formula	space group	system	functional	remark	result
wurtzite GaN	P63mc	Mn on Ga's site next to a vacancy of N, charge +3, spin 2, about Cs symmetry, nucleus: Ga with 4 N at 1.92 to 1.95 Å, 3.26 Å from the atom with the most spin, mean of 2 alike	DFT-HSE06	the isotropic part lacks core polarization	⁶⁹Ga principal hyperfine coupling constant (smallest in magnitude) 16.3 MHz; intermediate-magnitude principal value of the ⁶⁹Ga hyperfine tensor 16.8 MHz; principal value of A(⁶⁹Ga) with the greatest magnitude 20.6 MHz
alpha-Al2O3	R-3c	Mg on Al's site next to Si on Al's site, charge +1, spin 1/2, about C1 symmetry, nucleus: Si with 6 O at 1.76 to 1.89 Å, part of the defect, 5.56 Å from the atom with the most spin	r2SCAN on HSE06 geometries	the isotropic part lacks core polarization	isotropic HFCC of ²⁹Si 0.08 MHz; ²⁹Si anisotropic HFCC A_aniso (A∥ = A_iso + 2A_aniso) -0.07 MHz
a-InGaZnO (In:Ga:Zn = 1:3:2)	-	O atom (bonded to 2 Ga and 1 Zn; 3.81 Å from the defect) at interstitial H (charge -1; as a hydroxyl; nearest metals Zn at 2.6 Å, Zn at 2.7 Å, Ga at 2.7 Å, In at 2.8 Å and Ga at 2.9 Å)	DFT-r2SCAN	not checked against measurements; a learned potential made the glass; metals trap two of the electrons, and in HSE06 such forms are almost never as stable as charge +1; without the cell's charged background, about 0.2 eV higher per unit of positive charge; with the core hole its sign may differ	ΔEB(O 1s, initial state) with respect to the pristine-film O average -0.45 eV; initial-state oxygen 1s core-electron binding energy minus that of the same atom without the defect 0.08 eV
rhombohedral bismuth telluride	-	point defect O_Te, 6c site, 3 Bi and 2 Te neighbors at an average distance of 3.36 Å	r2SCAN+rVV10 with HSE06 band edges	this method missed its lab check	only stable charge state q 0.00 e
Al3Zr	Pm-3m	interstitial O next to a vacancy of Zr	LAK + defect scattering theory	not checked against measurements	residual resistivity increase per at.% of defects, dilute limit 18.3 μΩ cm per at.%
an adlayer of acac on Al/Cu-terminated η2-CuAl(001) (axes b < c < a)	-	1.48 nm² cell, acac: acetylacetonate	rev-vdW-DF2	-	φ (coverage 2.7 nm⁻²) 2.65 eV; mean Bader partial charge summed over each adsorbate, at 2.7 adsorbates per square nanometer -1.12 e; φ (coverage 3.4 nm⁻²) 2.55 eV; mean Bader partial charge summed over each adsorbate, at 3.4 adsorbates per square nanometer -1.15 e; φ (coverage 4.1 nm⁻²) 2.49 eV; mean Bader partial charge summed over each adsorbate, at 4.1 adsorbates per square nanometer -1.16 e
amorphous indium zinc oxide with an atomic In:Zn ratio of 1:3	-	O atom (of a hydroxyl; neighbours Zn at 1.97 Å (which has 4 O), Zn at 2.00 Å (4 O), Zn at 2.05 Å (4 O); H at 1.017 Å; 1.02 Å from the defect) at two interstitial H from a split H2 (charge 0; as one H on metal and a hydroxyl; the metals nearest to either H are Zn at 1.6 Å, Zn at 2.3 Å, Zn at 2.4 Å, Zn at 2.4 Å and Zn at 2.6 Å)	LAK on r2SCAN geometries	such values missed their lab check; a learned potential made the glass	C_Q(¹⁷O) -3.28 MHz; electric-field-gradient (EFG) asymmetry η 0.36
COH* → OH* + C* on Al-terminated Ni2Al3(10-11)	-	-	harmonic transition-state theory on r2SCAN+rVV10//rev-vdW-DF2	the same calculation in rev-vdW-DF2 missed its lab check on barriers	base-10 logarithm of the forward reaction rate constant in s⁻¹ at 200 °C 11.4; base-10 logarithm of the forward reaction rate constant in s⁻¹ at 300 °C 11.5; base-10 logarithm of the forward reaction rate constant in s⁻¹ at 400 °C 11.6; log10 kb (s⁻¹ per site, unit coverages) at 300 °C -10.0
gaseous GeO(OH)	-	name: hydroxooxogermanium	binary-encounter-Bethe (BEB) theory on G0W0 levels//ωB97X-D3(BJ)	not checked against measurements	E(σ_max) for electron-impact ionization 82 eV
amorphous SiO2 with 4.1 OH per nm²	-	band of the Si-O stretch of OH bonded to Hf and Si (one mode per cell) at the reacting site after the step (O)2HfCl2* + H2O → (O)2HfCl(OH)* + HCl (earlier: HfCl4 binds at O-H and loses Cl as HCl, then the grafted group loses Cl as HCl to another O-H), 1.5 nm² cell	rev-vdW-DF2	one small patch, and a learned potential made the glass; the product may have lower forms	⟨d⟩ of the stretching bonds 1.692 Å
Al2O3 on As-terminated In0.5Ga0.5As(001)	-	As atom (bonded to 1 Ga at 2.48 Å, 1 In at 2.69 Å and 1 Al at 2.73 Å; 2.3 Å from the defect's centre; 0.8 Å into the In0.5Ga0.5As from the interface) at an As dangling bond (backed by one Al, one Ga and one In) with added OH (charge -1; spin moment 1 μB; 0.1 Å into the In0.5Ga0.5As from the interface) in a stack	HSE06 ΔSCF	atoms' shifts narrowly missed their lab check; one small model of the interface; the alloy is an ordered stand-in; the mean of any spin-split line; the passivant doesn't stay bonded at the defect; the defect has rebonded away from its first site	As 3d core-level shift (CLS) from the mean binding energy inside the In0.5Ga0.5As in the absence of the defect -0.36 eV
second intermediate in the aqueous cleavage of the Si-O bond of Si(CF3)(OH)2-OSiH3 (a cluster model of a low-k film or a silane's monolayer) by HF	-	3 further explicit waters, etchant at 1 mol/L, associative path; at this point: adduct	B3LYP-D4/C-PCM	-	Si–O distance to the leaving group 1.851 Å; new Si–F bond length 1.693 Å; ∠(new bond, bond to LG) 179 degrees
surface reaction Mo((CH3)3CN)2(N(CH3)2)2* -> Mo((CH3)3CN)(N(CH3)2)2* + (CH3)3CN* on CO/Mo(110) at 4.6 CO per nm²	-	surface cell area 1.75 nm²	optB88-vdW//rev-vdW-DF2	the same calculation in rev-vdW-DF2 missed its lab check on clean surfaces' barriers	forward activation barrier from the adsorbed reactant 0.69 eV; ETS(covered) − ETS(clean), both relative to the gas phase -0.08 eV
GaF3(01-12) at its fivefold site	-	top Ga atom (originally bonded to 5 F) carrying 2 Br (the surface has 2 F fewer), 2.01 nm² surface cell	r2SCAN+rVV10	a state may be metastable	Bader charge of the Ga atom 2.02 e; combined Bader charge of the ligands -0.87 e; outward shift of the Ga atom 0.25 Å; shortest Ga–surface bond length 1.87 Å; no. of Ga-surface bonds left 4
monoclinic hafnia	P21/c, #14	H_i–Nb_Hf, overall spin moment 0 μB when the defect charge is 0, 1 μB when it is -1	DD-r2SCAN	-	(0/-) level relative to the valence band maximum 4.64 eV; (0/-) level's depth below the conduction band minimum 1.94 eV
amorphous In-Ga oxide (In:Ga = 1:1)	-	O atom (bonded to 1 In and 2 Ga; 3.13 Å from the defect) at an O vacancy (charge 0; the missing O was bonded to 1 In and 2 Ga; nearest metals In at 1.5 Å, Ga at 1.8 Å, Ga at 2.5 Å, Ga at 3.0 Å and Ga at 3.6 Å)	HSE06 on r2SCAN geometries	such values missed their lab check; a learned potential made the glass	C_Q(¹⁷O) 4.64 MHz
amorphous Ga-Zn oxide (Ga:Zn = 1:1)	-	Zn atom (bonded to 3 O; to 4 O without the defect; 1.62 Å from the defect) at an O vacancy (charge 0; the missing O was bonded to 1 Ga and 2 Zn; nearest metals Ga at 1.5 Å, Zn at 1.6 Å, Zn at 1.8 Å, Zn at 2.9 Å and Zn at 3.8 Å)	DFT-r2SCAN	not checked against measurements; a learned potential made the glass; with the core hole its sign may differ	ΔEB(Zn 1s, initial state) with respect to the pristine-film Zn average 0.34 eV; initial-state zinc 1s core-electron binding energy minus that of the same atom without the defect 1.14 eV
Ge–Si bond cleavage in GeH(OH)2-SiH3 (a cluster model of SiGe) by NH2O⁻ in aqueous solution	-	3 additional explicit H₂O, etchant at 1 mol L⁻¹, associative reaction path	ωB97M-V/C-PCM//B3LYP-D4	this method missed its lab check	ΔGRC relative to isolated reactants (T = 25 °C) -12.5 kJ mol⁻¹; G(TS1) − G(separated reactants) for Ge–O bond formation with H transfer at 25 °C 13.5 kJ mol⁻¹; relative Gibbs energy of intermediate 1 (adduct, 25 °C, separated reactants = 0) -2.9 kJ mol⁻¹; Gibbs free energy of TS2 (Ge–Si bond cleavage) relative to the separated reactants at 25 °C 67.8 kJ mol⁻¹; Gibbs free energy of the second intermediate (bond cleaved, new group on the central atom) relative to the separated reactants at 25 °C 52.5 kJ mol⁻¹; ΔG(TS3, H transfer) vs. separated reactants at 25 °C 66.3 kJ mol⁻¹
HfSiO4	I41/amd	P on Si's site next to a vacancy of Hf, in its lowest form at each charge	DFT-HSE06	not checked against measurements	relaxation volume for q = -3, EF at the VBM 8.8 Å³; ΔV_rel (q = -3, EF = EC) -3.0 Å³; strain derivative of the defect formation energy, dE_f/dε, for biaxial tension in the (001) plane, q = -3, EF at the VBM -157 meV/%; rate of change of the formation energy with uniaxial-stress tensile strain along [100], q = -3, Fermi energy at the valence band edge, lowest value over orientations -98 meV/%; max. dE_f/dε over orientations (uniaxial stress ∥ [100], tensile ε > 0, q = -3, EF = E_VBM) -51 meV/%
8-formula-unit perovskite BaZrO3 cell containing 2 Ta in place of Zr and 1 vacant Ba site	-	most favorable arrangement found, cell and ions relaxed, space group R-3m, referred to pseudo-cubic axes a ≤ b ≤ c	r2SCAN+rVV10	this method missed its lab check	wavenumber of the soft transverse optical phonon polarised along a 121 cm^-1; soft-mode frequency ωs in the b direction 121 cm^-1; soft TO mode frequency for E ∥ c 121 cm^-1; proportion of the ionic dielectric response along a arising from the soft phonon 0.25; soft-mode fraction of the ionic dielectric constant along b 0.25; soft-mode fraction of the ionic dielectric tensor component ε_ion,cc 0.25
β-Si3N4 (0001) surface without adsorbates	-	surface N atom (bonded to 3 Si, and to Ta of the adsorbate; level with the adsorbate-free surface's top heavy atom) beside intact adsorbed Ta(NtBu)(NEt2)3, θ = 0.67 nm⁻²	r2SCAN+rVV10	the surface is metastable, as it has a lower form	minimum N–Si bond length 1.73 Å; distance from N to its farthest bonded Si neighbor 1.82 Å; d(N–Ta_ads) 2.46 Å
an interstitial O2 molecule in amorphous Ga2O3	-	mean over sites beside voids	DFT-HSE06	a learned potential made the glass; not checked against measurements; only 4 of 8 sites gave a value; it may sooner change its charge at most sites; a lower hop is often missed; one hop doesn't show how mobile it is; the sites that gave a value needn't be typical	minimum energy barrier for one O2 hop to another site at charge 0 2.81 eV
reaction Al(CH3)2Cl* → Al(CH3)Cl* + CH3* on Al/Ir-terminated IrAl(110) precovered with 7.8 CH3 per nm²	-	surface cell area 1.02 nm²	rev-vdW-DF2	this method missed its lab check on clean surfaces' barriers; the barrier may be too high, as the path starts above the reactants' lowest state; a structure isn't fully relaxed	forward activation barrier from the adsorbed reactant 2.47 eV; ETS − E(gas-phase reactant) 1.88 eV
Mn solute at the Σ19(331)[1-10] STGB in fcc Cu	-	substituted for Cu, areal solute concentration 3.59 atoms/nm²	LDA + Landauer transport	the same calculation in r2SCAN missed its lab check on pure metals' clean boundaries; what a magnetic solute adds depends strongly on the functional; may not be converged	spin-up areal resistance 0.566 fΩ m²; AR_↓ 1.04 fΩ m²